Na4CoO3 (space group #9)
functional: r2SCAN+U
Ps: 29.9 μC/cm2
barrier height for polarisation switching, upper bound: 18.6 meV per atom

AgBSe2 (space group #15)
functional: r2SCAN+rVV10
remark: has imaginary modes; without LO-TO splitting
highest optical phonon frequency at Γ: 706 cm^-1

Sr2ScF7 (space group #14)
functional: r2SCAN
specific heat at constant volume at 298 K: 0.613 J/(g K)

elpasolite Cs2NaLaCl6
functional: r2SCAN+rVV10
remark: has imaginary modes; without LO-TO splitting
highest optical phonon frequency at Γ: 287 cm^-1

SrLa2Cu2O6 (space group I4/mmm)
functional: r2SCAN and HSE06
static dielectric constant ε0: 39.3

Ca2ZrSi4O12 (space group P21/m), at 300 K
functional: r2SCAN
lattice thermal conductivity κL in the a direction: 1.9 W m-1 K-1
b-direction phonon thermal conductivity kph: 2.0 W m-1 K-1
κL along c: 1.9 W m-1 K-1

Ir2ZrIn (space group #139)
functional: PBEsol+SOC
Tc (μ* = 0.10): 0.00 K
Tc (μ* = 0.16): 0.00 K

SrCa8Sb6 (space group R-3)
functional: r2SCAN+SOC
intrinsic carrier concentration at 900 K: 5.3e+16 per cm³

ZnAl2Te2Se2 (space group #1)
functional: r2SCAN
refractive index for light polarized at θ = 83° from z and φ = 179° from x: 2.543
refractive index for light polarized at θ = 54° from z and φ = 85° from x: 2.557
refractive index for light polarized at θ = 37° from z and φ = −82° from x: 2.603

HoCuSb2 (space group P4/nmm)
functional: r2SCAN
ρa(300 K): 14 micro-ohm cm
electrical resistivity along the c axis at 300 K: 95 micro-ohm cm

CaYAgSe3 (space group #11), p-type conduction
functional: HSE06+SOC
Seebeck coefficient at 900 K and a carrier concentration of 1e+18 cm⁻³: 645 μV K⁻¹
Seebeck coefficient at 900 K and a carrier concentration of 1e+19 cm⁻³: 447 μV K⁻¹
Seebeck coefficient at 900 K and a carrier concentration of 1e+20 cm⁻³: 251 μV K⁻¹
Seebeck coefficient at 900 K and a carrier concentration of 1e+21 cm⁻³: 81 μV K⁻¹

AgCuHgSnTe4 (space group I-4), electrons
functional: r2SCAN+SOC
remark: The undoped crystal's own electrons and holes change the coefficient by 10 μV/K or more up to 10¹⁹ per cm³ at 300 K, up to 10²⁰ at 600 K and up to 10²⁰ at 900 K, and the second set's often at heavier doping and lower temperature too. Those values hang on the overlap, and on giving electrons and holes the same relaxation time. r2SCAN can close a real gap. HSE06 gives these bands a gap of 0.11 eV
Seebeck coefficient at 600 K and a carrier concentration of 1e+18 cm⁻³: -28 μV K⁻¹
Seebeck coefficient at 600 K and a carrier concentration of 1e+19 cm⁻³: -33 μV K⁻¹
Seebeck coefficient at 600 K and a carrier concentration of 1e+20 cm⁻³: -69 μV K⁻¹
Seebeck coefficient at 600 K and a carrier concentration of 1e+21 cm⁻³: -32 μV K⁻¹